crystal  system  method  remark  result
amorphous InGaZnO4 (cooled at 270 K/ps)  O atom (neighbours Zn at 1.96 Å (which has 4 O), In at 2.03 Å (5 O), In at 2.13 Å (6 O)), defect-free, quenched sample 6, 1 eV broadening, energy scale calibrated to ZnO's measured peak  r²SCAN with half a core hole  such values missed their lab check; a learned potential made the glass  onset of the O K-edge absorption (where the cross-section reaches 0.25 Mb) 530.85 eV; centroid of the O K-edge absorption (over 528 to 548 eV) 538.19 eV; peak energy of the O K-edge absorption (1st of 3 peaks) 533.2 eV; peak energy of the O K-edge absorption (2nd of 3 peaks) 538.4 eV; peak energy of the O K-edge absorption (3rd of 3 peaks) 545.1 eV
pristine Al(111)  band of the skeletal bend at CH bonded to two C and Ru (mixed with the antisymmetric Ru-C stretch of CH bonded to two C and Ru; the lower in wavenumber of 2 such; 2 modes per cell) at the reacting site after the step RuCp2 → Ru(C5H5)* + C5H5*, 1.1 nm² supercell  rev-vdW-DF2  such values missed their lab check in r2SCAN+rVV10; the product may have lower forms  harmonic wavenumber (intensity-weighted mean) 561 cm-1
intermediate of the gas-phase ligand exchange Hf(N(CH3)2)4 + AlH(CH3)2 → HfH(N(CH3)2)3 + Al(N(CH3)2)(CH3)2  singlet state, old and new bonds both present  PW6B95-D3(BJ)//ωB97X-D3(BJ)  not checked against measurements  enthalpy at 298 K relative to the separated reactants -163.7 kJ/mol
gas-phase silylation Rh(MeCp)(chd) + SiH4 → Rh(SiH3)(chd) + MeCpH  MeCpH: 1-methylcyclopentadiene, chd: 1,3-cyclohexadiene  ωB97M-V//ωB97X-D3(BJ)  not checked against measurements  reaction enthalpy at 298 K 194.3 kJ/mol; Gibbs energy of reaction at 100 °C and 1 bar 169.7 kJ/mol; Gibbs energy of reaction at 200 °C and 1 bar 163.0 kJ/mol; Gibbs energy of reaction at 300 °C and 1 bar 156.5 kJ/mol; Gibbs energy of reaction at 400 °C and 1 bar 149.9 kJ/mol